Task: estimate the TPSS result for Ge2 Si1 Sn1 [No. 25] (ε_[100] = -0.8%, uniaxial).
Answer: energy difference ΔE with respect to the unstrained lattice 0.309 meV atom⁻¹ and applied uniaxial stress (σ > 0 for tension) -0.608 GPa

Task: estimate the SevenNet-l3i5 (machine-learned potential) result for rock-salt CaO [No. 225] ((111)-plane biaxial strain: +1.6%, cell clamped out of plane).
Answer: energy difference ΔE with respect to the unstrained lattice 5.539 meV atom⁻¹ and average in-plane stress (tensile positive) 3.787 GPa

Task: estimate the LDA result for wurtzite CdTe (ε_[0001] = +1%, uniaxial).
Answer: energy difference ΔE with respect to the unstrained lattice 0.377 meV atom⁻¹ and applied uniaxial stress (σ > 0 for tension) 0.595 GPa

Q: What does HSE06 give for B1 Co1 [No. 62] ((010)-plane biaxial strain: +3%, cell clamped out of plane)?
A: The energy difference ΔE with respect to the unstrained lattice is 29.91 meV atom⁻¹ and the average in-plane stress (tensile positive) is 20.01 GPa.

Task: estimate the r2SCAN+SOC result for NaYO2 [P63/mmc] (+2% uniaxial strain along [11-20]).
Answer: energy difference ΔE with respect to the unstrained lattice 3.517 meV atom⁻¹ and applied uniaxial stress (σ > 0 for tension) 3.982 GPa

Q: What does r2SCAN give for Ga2 Hf1 Mg1 O6 [No. 146] (ε_[11-20] = +2.4%, uniaxial)?
A: The energy difference ΔE with respect to the unstrained lattice is 4.409 meV atom⁻¹ and the applied uniaxial stress (σ > 0 for tension) is 5.673 GPa.

Task: estimate the PBEsol result for Al1 Ir2 Y1 Zr1 [No. 119] (ε_[001] = -2.4%, uniaxial) (remark: doubtful).
Answer: energy difference ΔE with respect to the unstrained lattice 5.116 meV atom⁻¹

Q: What does PBEsol give for Ac1 Br1 S1 [No. 129] (ε_[001] = -2.4%, uniaxial)?
A: The energy difference ΔE with respect to the unstrained lattice is 4.351 meV atom⁻¹ and the applied uniaxial stress (σ > 0 for tension) is -1.908 GPa.

Q: What does Stillinger-Weber (force field) give for Cd1 Hg1 S3 Se1 Zn2 [No. 6] (+1.2% biaxial strain parallel to (001))?
A: The energy difference ΔE with respect to the unstrained lattice is 2.529 meV atom⁻¹ and the average in-plane stress (tensile positive) is 1.443 GPa.

Q: What does PET-MAD-S 1.6+D3(BJ) (machine-learned potential) give for Al4 Ga4 Se7 Te1 [No. 156] (ε_[11-20] = +1%, uniaxial)?
A: The energy difference ΔE with respect to the unstrained lattice is 0.658 meV atom⁻¹ and the applied uniaxial stress (σ > 0 for tension) is 0.836 GPa.

Task: estimate the Stillinger-Weber (force field) result for Zn5S2Se2Te [R3m] (+3% biaxial strain in the (10-10) plane).
Answer: energy difference ΔE with respect to the unstrained lattice 17.61 meV atom⁻¹ and average in-plane stress (tensile positive) 3.940 GPa

Task: estimate the SevenNet-l3i5 (machine-learned potential) result for Ag2 Ba2 S2 Se1 [No. 12] (-1.5% biaxial strain parallel to (001)).
Answer: energy difference ΔE with respect to the unstrained lattice 3.075 meV atom⁻¹ and average in-plane stress (tensile positive) -1.142 GPa

Task: estimate the BEEF-vdW result for cubic inverse perovskite Ca3GeO (ε_[001] = +1.5%, uniaxial).
Answer: energy difference ΔE with respect to the unstrained lattice 1.450 meV atom⁻¹ and applied uniaxial stress (σ > 0 for tension) 1.473 GPa

Q: What does rMS-RPBEl give for Al1 In1 N4 Sc2 [No. 166] ((0001)-plane biaxial strain: +1.5%, cell clamped out of plane)?
A: The energy difference ΔE with respect to the unstrained lattice is 7.095 meV atom⁻¹ and the average in-plane stress (tensile positive) is 7.192 GPa.

Task: estimate the SevenNet-l3i5 (machine-learned potential) result for Ge1 Hf2 N1 [No. 194] ((0001)-plane biaxial strain: +2.4%, cell clamped out of plane).
Answer: energy difference ΔE with respect to the unstrained lattice 19.92 meV atom⁻¹ and average in-plane stress (tensile positive) 8.331 GPa

Task: estimate the r2SCAN result for Ag2 Hg1 S4 Sn1 [No. 121] (ε_[001] = +1%, uniaxial).
Answer: energy difference ΔE with respect to the unstrained lattice 0.203 meV atom⁻¹ and applied uniaxial stress (σ > 0 for tension) 0.268 GPa

Q: What does PBEsol give for Al3 As2 In1 P2 [No. 38] (ε_[100] = +3.6%, uniaxial)?
A: The energy difference ΔE with respect to the unstrained lattice is 8.956 meV atom⁻¹ and the applied uniaxial stress (σ > 0 for tension) is 3.464 GPa.

Task: estimate the r2SCAN+D4 result for InGaZnO4 [R3m] (+2% biaxial strain in the (0001) plane).
Answer: energy difference ΔE with respect to the unstrained lattice 8.030 meV atom⁻¹ and average in-plane stress (tensile positive) 5.429 GPa

Q: What does r2SCAN give for F6 In1 Th1 Tl1 [No. 174] (-1.5% biaxial strain parallel to (0001))?
A: The energy difference ΔE with respect to the unstrained lattice is 2.437 meV atom⁻¹ and the average in-plane stress (tensile positive) is -1.534 GPa.

Task: estimate the PBEsol result for rock-salt MgSe [Fm-3m] (-1.5% uniaxial strain along [111]).
Answer: energy difference ΔE with respect to the unstrained lattice 1.548 meV atom⁻¹ and applied uniaxial stress (σ > 0 for tension) -1.592 GPa

Task: estimate the r2SCAN result for Ba2 Hf1 S2 Se2 [No. 139] (+1.2% biaxial strain parallel to (001)).
Answer: energy difference ΔE with respect to the unstrained lattice 3.516 meV atom⁻¹ and average in-plane stress (tensile positive) 1.578 GPa

Q: What does r2SCAN give for Hg2 Se1 Te2 Zn1 [No. 44] (uniaxial [100] strain of -3.6%, laterally clamped)?
A: The energy difference ΔE with respect to the unstrained lattice is 9.609 meV atom⁻¹ and the applied uniaxial stress (σ > 0 for tension) is -2.825 GPa.

Task: estimate the PBEsol result for InGa5As3Sb3 [P3m1] (+2.4% biaxial strain in the (0001) plane).
Answer: energy difference ΔE with respect to the unstrained lattice 11.11 meV atom⁻¹ and average in-plane stress (tensile positive) 2.667 GPa

Q: What does vdW-DF2 give for O3 Sr1 Zn2 [No. 71] (-4.5% biaxial strain parallel to (001))?
A: The energy difference ΔE with respect to the unstrained lattice is 34.94 meV atom⁻¹ and the average in-plane stress (tensile positive) is -9.310 GPa.

Task: estimate the rVV10 result for Se4 Ti1 Zr1 [No. 10] ((100)-plane biaxial strain: +3%, cell clamped out of plane).
Answer: energy difference ΔE with respect to the unstrained lattice 16.37 meV atom⁻¹ and average in-plane stress (tensile positive) 3.460 GPa

Task: estimate the r2SCAN result for Ca1 O2 [No. 33] (-3% biaxial strain parallel to (001)).
Answer: energy difference ΔE with respect to the unstrained lattice 11.61 meV atom⁻¹ and average in-plane stress (tensile positive) -5.017 GPa

Q: What does r2SCAN give for As1 Ga4 N1 P2 [No. 121] (under +3.6% shear between [110] and [001])?
A: The energy difference ΔE with respect to the unstrained lattice is 6.081 meV atom⁻¹ and the tangential stress is 2.986 GPa.

Task: estimate the MACE-MPA-0 (machine-learned potential) result for MgHgSn2P4 [I-4] (+1.6% uniaxial strain along [001]).
Answer: energy difference ΔE with respect to the unstrained lattice 0.751 meV atom⁻¹ and applied uniaxial stress (σ > 0 for tension) 0.579 GPa

Q: What does EAM (force field) give for Ag2 Cu1 Mo2 [No. 107] (ε_[001] = +2.4%, uniaxial) (remark: doubtful: it relaxed to a cell whose proportions differ from the given one's by over 8%)?
A: The energy difference ΔE with respect to the unstrained lattice is 1.807 meV atom⁻¹ and the applied uniaxial stress (σ > 0 for tension) is 1.548 GPa.

Task: estimate the r2SCAN result for Al1 B1 P2 [No. 31] (uniaxial [100] strain of +2.25%, laterally clamped).
Answer: energy difference ΔE with respect to the unstrained lattice 5.276 meV atom⁻¹ and applied uniaxial stress (σ > 0 for tension) 4.764 GPa

Task: estimate the vdW-DF-cx result for As2 S1 Se2 [No. 166] (-3% biaxial strain parallel to (0001)).
Answer: energy difference ΔE with respect to the unstrained lattice 16.39 meV atom⁻¹ and average in-plane stress (tensile positive) -4.225 GPa

Q: What does SevenNet-l3i5+D3(BJ) (machine-learned potential) give for As2 Bi1 Cd2 Sb1 Sn2 [No. 5] (ε_[100] = -1.2%, uniaxial)?
A: The energy difference ΔE with respect to the unstrained lattice is 0.378 meV atom⁻¹ and the applied uniaxial stress (σ > 0 for tension) is -0.317 GPa.